Computed values

Task: estimate the PBEsol ΔSCF on r2SCAN+rVV10 geometries result for a surface Ti atom (bonded to 5 N, and to I of the adsorbate; 0.1 Å below the adsorbate-free surface's top heavy atom; one of 2 alike) beside the adsorbed product of the step SiH2I2 → SiH2I* + I* on bare, unpassivated (100) TiN (surface coverage 0.86 nm⁻²) (remark: its lab check passed, but had no case like this; the program warned about the relaxation's electronic state; its calibration, in a metal, may not carry over; the product may have lower forms).
Answer: BE(Ti 2p3/2) relative to the Fermi edge with single-line experimental calibration 454.92 eV

Q: What does rev-vdW-DF2 give for an ordered monolayer of the amine C8H19N (R-NH2 → RNH2*, R = octyl) on bare Pt(111) (3.75 molecules per nm², 1 per cell) (remark: this kind of calculation missed its lab check; such tilts were far too large)?
A: The θ_tilt of the chains (vs surface normal) is 50 °.

Q: What does DFT-LDA give for Al-doped wurtzite Zn₀.₆₇Mg₀.₃₃O with Al on 8.33% of cation sites and charge-compensating vacancies on 4.17% of cation sites (zero pressure, single Zn₂₆Mg₁₆Al₄O₄₈ SQS realization, uniform (no nucleation or domain walls) switching through the layered hexagonal structure) (remark: not checked against measurements)?
A: The ΔEsw (switching barrier) is 30.1 meV per formula unit and the ΔE between final and initial polarization states, E_final − E_initial, with dopants kept on their original sites is 16.1 meV per formula unit.

Q: What does rev-vdW-DF2 give for the band of the bend of OH bonded to two Al (mixed with the rock of CH3 bonded to Si; the 3rd highest in wavenumber of 3 such; 3 modes per cell) at the reacting site before the step O-SiMe3* + AlMe3 → O-AlMe2* + SiMe4 (earlier: SiMe3(NMe2) binds at O-H and loses NMe2 as HNMe2) on hydroxylated α-Al2O3(0001), with 15.3 bridging OH per nm² (1.4 nm² cell) (remark: not checked against measurements)?
A: The surface-normal component of the infrared intensity per cell is 28 km/mol.

Task: estimate the r2SCAN+rVV10 result for Zn:Hf₀.₅Zr₀.₅O₂ in the antipolar Pbca phase, 3.12 cation% Zn, with compensating V_O on 1.56% of O sites (epitaxially strained to the (001) plane of the polar phase at 0% biaxial strain, in its own lowest-energy orientation, single Zr₁₆Hf₁₅ZnO₆₃ SQS).
Answer: average effective coordination number of O 3.4 and mean bond distance of O to its bonded neighbours 2.140 angstrom

Q: What does r2SCAN with HSE06 band edges give for P on Be's site in wurtzite BeO [P63mc]?
A: The lowest thermodynamically stable charge state is -5 e.

Task: estimate the DD-PBE0 on HSE06 geometries result for Li on Ga's site next to interstitial H in beta-Ga2O3 [C2/m] (charge 0, spin 1/2, on the Ga site with 4 O at a mean 1.84 Å, about C1 symmetry, nucleus: Li with 4 O at 1.79 to 2.01 Å, part of the defect, 1.9 Å from the atom with the most spin) (remark: the sign means little, as η is near 1).
Answer: quadrupole coupling constant χ(⁷Li) 0.21 MHz

Q: What does hybrid DFT (HSE06) give for a technetium dopant on a silicon site (TcSi) in 4H-silicon carbide (4H polytype, charge 0, spin 1/2, on the quasi-cubic site of Si, about C1 symmetry, nucleus: Si with 4 C at 1.88 to 1.90 Å, 3.02 Å from the atom with the most spin)?
A: The net spin within the atom's Voronoi cell is 0.017 electrons, the PAW-sphere s spin population of the atom is 0.005 electrons, the Np↑ − Np↓ in the atom's PAW sphere is 0.009 electrons and the d contribution to the site's PAW-sphere spin magnetisation is 0.001 electrons.

Task: estimate the HSE06-D3//r2SCAN+rVV10 result for HI precursor or reactant on an unpassivated monoclinic HfO₂(1̄11) surface (coverage 0.76 per nm², reacted: split into I (on Hf) and H (on O), 1 I-H bond opened) (remark: not checked against measurements; other products may be lower).
Answer: reactive chemisorption energy, gas-phase reference (negative = exothermic) -2.45 eV

Task: estimate the hybrid DFT (HSE06) result for N replacing O near the interface of an amorphous Al₂O₃ layer on amorphous InGaZnO₄ (within a-Al₂O₃, 5.2 Å beyond interface 2, first shell of 3 Al) (remark: one site in one model; a metastable level; includes a wider rearrangement of the stack; not converged with the cell's size; this method missed its lab check).
Answer: defect level (+1/0) above EV of a-Al₂O₃ 1.91 eV and conduction band minimum of amorphous Al₂O₃ minus the (+1/0) charge transition level 3.53 eV

Q: What does rev-vdW-DF2 give for the band of the symmetric Ga-C stretch of CH3 bonded to Ga (one mode per cell) at the reacting site after the step GaMe3 → GaMe2* + Me* on clean Ir(111) surface (cell area 1.0 nm²) (remark: not checked against measurements; the product may have lower forms)?
A: The surface-normal component of the infrared intensity per cell is 1.9 km/mol.

Task: estimate the DFT (r2SCAN) result for the carbon-vacancy pair (CAs–VAs) in gallium arsenide (charge +2, Cs symmetry, local vibrational mode: the 3rd highest of 3, mainly a stretch of Ga-C).
Answer: change in harmonic wavenumber when the defect's carbon-12 atom is replaced by carbon-13 -18.7 cm^-1

Task: estimate the RPBE//r2SCAN+rVV10 result for the ligand transfer F* + GaCl3 → Cl* + GaFCl2, which hands Cl to a top Mg atom (originally bonded to 5 F) on MgF₂(110) slab (1.58 nm² surface cell) (remark: not checked against measurements; the ligand ends on another atom).
Answer: ΔE_rxn (separated reactants → separated products) 0.85 eV

Task: estimate the RPBE//rev-vdW-DF2 result for the reaction Rh(acac)(cod)* + O* → Rh(acac)* + cyclo[CH(O)CH2CH2CHCHCH2CH2CH]* on Rh(211) precovered with 7.9 O per nm² (1.78 nm² cell, acac: acetylacetonate, cod: 1,5-cyclooctadiene) (remark: the surface itself rearranges; the layer rearranges into a higher form than its reference, and a lower one may exist; the barrier may be too high, as the path starts above the reactants' lowest state; the barrier may be too low, as DFT didn't follow the whole path; a lower path may have been missed; DFT didn't follow the whole path).
Answer: ΔE‡ from the separately adsorbed reactants 4.84 eV

Task: estimate the r2SCAN+rVV10 with HSE06 band edges result for a potassium dopant on a molybdenum site (KMo) in 2H-molybdenum diselenide (remark: a further charge may be stable).
Answer: maximum stable charge state 1 e and lowest thermodynamically stable charge state -2 e

Q: What does hybrid DFT (HSE06) give for a near-interface O vacancy with incorporated H in the SiO₂/Si(001) stack (a-SiO₂ side of interface 1, d = 5.3 Å) (remark: one site in one model)?
A: The total spin moment in charge state 0 is 1 μB, the H–Si bond length, the shortest bond of the H atom, in charge state 0 is 1.456 angstrom, the IAO charge of the H atom, charge state 0 is -0.19 e and the maximum on-site spin moment from Hirshfeld partitioning, on Si, charge state 0 is 0.62 μB.

Q: What does TASK give for Al₂O₃/GaN(0001) with Mg_Ga near the interface (Al₂O₃/GaN interface 1, gallium-polar (0001) orientation of the GaN, 6.2 Å into the GaN) (remark: one site in one model; one charge is only metastable; the same calculation in HSE06 missed its lab check)?
A: The defect transition level (0/-1) above EV of GaN is -0.26 eV.

Task: estimate the HSE06+D3(BJ)//r2SCAN+rVV10 result for a 6-atom Ti cluster on the bare, p(2×2)-reconstructed Si(100) surface with buckled dimers (lowest-energy structure found, unreacted with the surface) (remark: the same calculation in r2SCAN+rVV10 missed its lab check; an atom lies within the surface; the intact adatom is only metastable; a larger cell may hold a lower, longer shape; rests on an intact structure that is metastable against reacting with the surface; the program warned about an electronic state; the flat form isn't level).
Answer: Eb/n relative to isolated adatoms (positive = attractive) 0.16 eV

Q: What does HSE06 on r2SCAN+rVV10 geometries give for Be:HfO₂ in the antipolar Pbca phase, 3.12 cation% Be, with compensating V_O on 1.56% of O sites (epitaxially strained to the (001) plane of the polar phase at 0% biaxial strain, in its own lowest-energy orientation, single Hf₃₁BeO₆₃ SQS) (remark: not checked against measurements)?
A: The calculated energy gap (counting any defect levels) is 5.29 eV.

Q: What does hybrid DFT (HSE06) give for the aluminum-nitrogen pair (AlTi–NO) in anatase titanium dioxide [I4₁/amd] (charge +1, spin 1/2, about Cs symmetry, nucleus: Al with 4 O at 1.77 to 1.89 Å and 1 N at 1.88 Å, part of the defect, 1.88 Å from the atom with the most spin)?
A: The ²⁷Al nuclear quadrupole coupling constant (NQCC) is -8.05 MHz, the EFG asymmetry parameter η is 0.06, the net spin within the atom's Voronoi cell is -0.002 electrons, the PAW-sphere s spin population of the atom is -0.003 electrons, the Np↑ − Np↓ in the atom's PAW sphere is -0.003 electrons and the d contribution to the site's PAW-sphere spin magnetisation is 0.001 electrons.

Q: What does r2SCAN on r2SCAN+rVV10 geometries give for intact adsorbed benzene on bare Ge(100) in the p(2×2) buckled-dimer reconstruction (surface coverage 0.78 nm⁻²)?
A: The adsorbate-induced VL shift vs. the surface before adsorption is -0.32 eV.

Task: estimate the BEEF-vdW + harmonic transition-state theory on rescaled rev-vdW-DF2 geometries and vibrations result for outward fluorine transport at the (100)-oriented copper surface (the most weakly bound atom of an adsorbed layer of 5.1 F atoms/nm² (3 per cell), with the others left on the surface, from its most stable site 2.15 to 4.3 Å deep to that on the surface) (remark: not checked against measurements; metastable, as a structure with another adatom moved lies lower; a lower route may have been missed; a lower minimum on the inner side makes the barrier from there higher; the saddle leads to a state with another adatom moved).
Answer: log10 of the rate coefficient in 1/s at 200 °C 10.6, log10 of the rate coefficient in 1/s at 300 °C 11.0 and log10 of the rate coefficient in 1/s at 400 °C 11.2

Q: What does DFT (r2SCAN) give for an O atom (bonded to 1 In, 1 Ga and 1 Zn at 1.84 to 2.09 Å) in a-In–Ga–Zn–O with cation ratio In:Ga:Zn = 3:2:1 (defect-free, melt-quenched sample 4) (remark: such values missed their lab check; a learned potential made the glass; the sign means little, as η is near 1)?
A: The ¹⁷O quadrupolar coupling constant C_Q is 5.21 MHz and the EFG asymmetry parameter η is 0.93.

Task: estimate the LAK on r2SCAN geometries result for R3m InGaZnO₄ with 2.78% of the O atoms replaced by I (1.4×10²¹ cm⁻³) (Ga/Zn layer-ordered crystal, charge-neutral dopants repeated periodically, Ga_1Zn_3-coordinated site, cell at the pristine-host r2SCAN lattice, spin-orbit omitted) (remark: the same calculation in HSE06 missed its lab check).
Answer: optical band gap widening of the undoped host with the same number of electrons in the rigid-band model 1.323 eV, optical mass for the same number of electrons added to the frozen bands of the undoped host 0.466 m0 and bare plasma frequency ωp of the pristine host under rigid-band n-type doping to the same carrier density 2.01 eV

Task: estimate the RPBE//rev-vdW-DF2 result for CH* on Al-terminated NiAl(100) (remark: the same calculation in rev-vdW-DF2 missed its lab check).
Answer: energy of formation from CH₄(g) and H₂(g) 0.89 eV

Q: What does harmonic transition-state theory on r2SCAN+rVV10//rev-vdW-DF2 give for the reaction HCl* → Cl* + H* on Si-terminated Mo3Si(110) precovered with 11.8 O per nm² (1.35 nm² cell) (remark: the same calculation in rev-vdW-DF2 missed its lab check on clean surfaces' barriers; the layer has a lower arrangement that the search missed; the surface itself rearranges)?
A: The common logarithm of the reaction probability per surface collision from the gas phase at 300 °C, layer blocking not included is -3.6.

Task: estimate the ωB97M-V//r2SCAN+rVV10 result for the reaction Al(OH)2* + F* → AlF(OH)2(g) at the added Al atom (originally bonded to 5 F) on defective α-AlF₃(011̄2) surface with one AlF₃ added as an ad-unit (1.92 nm² surface cell) (remark: not checked against measurements).
Answer: desorption energy (E_des) of the etch product 4.09 eV

Task: estimate the rev-vdW-DF2 result for the reaction Ni(CH3N(CH3)CH2C(CH3)O)(dmap)* → Ni(dmap)* + CH3N(CH3)CH2C(CH3)O* on Ni/Si-terminated NiSi(010) (axes b < a < c) (dmap: 1-dimethylamino-2-propoxide) (remark: this method puts whole depositions too far uphill).
Answer: reaction energy relative to isolated adsorbed species, without coadsorbate interactions -2.19 eV

Task: estimate the r2SCAN+rVV10 result for the etch step (*O)SiF3 + H2O(g) → *OH + SiF3(OH)(g) (H2O breaking the last Si-O back bond; once the site has reacted with 2 HF; the site also has a dative bond to *NH2) on amorphous Si2N2O with 1.7 NH2, 3.4 OH and 3.4 NH per nm² (at the Si that starts bonded to F at 1.64, F at 1.64, F at 1.67, N at 1.74 and O at 1.77 Å, whose 1.77 Å bond breaks, 1.18 nm² cell) (remark: not checked against measurements; its edge-sharing tetrahedra may be unusually reactive; one patch of a glass that a learned potential made; one site of one small amorphous model; other bonds change too; the reference surface relaxed to a lower form; the surface is metastable, as it has a lower form).
Answer: ΔE (separated reactants → separated products) 0.11 eV, relative energy of the adsorbed product state (separated reactants = 0) -0.65 eV and desorption energy of the gas-phase product 0.75 eV

Task: estimate the rev-vdW-DF2//r2SCAN+rVV10 result for SiHMe3 adsorbed on bare hexagonal La2O3(0001) (coverage 0.83 per nm², reacted: split into SiC3H9 (on O) and H (on La), 1 Si-H bond opened) (remark: not checked against measurements; other products may be lower).
Answer: reactive chemisorption energy, gas-phase reference (negative = exothermic) -0.51 eV

Task: estimate the r2SCAN molecular dynamics result for the aluminum recoil atom in aluminum arsenide [F4̄3m] (9.95 eV PKA bonded to 4 As, 144-atom supercell, 0 K, recoil along [0.34 0.92 -1], 49° from the direction to a bonded neighbor, impact parameter 1.0 Å relative to the Al atom 3.9 Å ahead, single trajectory).
Answer: distance between the recoiling atom and its original site 407.08 fs into the recoil 4.81 angstrom and distance between the recoiling atom and its original site 606.74 fs into the recoil 5.07 angstrom

Q: What does RPBE//r2SCAN+rVV10 give for the reaction Co* + Cl* + HNMe2(g) → Co(NMe2)* + HCl(g) at the added Co atom (originally bonded to 4 Cl) on CoCl2(10-14) with one added CoCl2 unit (1.49 nm² cell) (remark: not checked against measurements; its electronic state is in doubt)?
A: The ligand uptake energy (negative = exothermic) is 0.59 eV.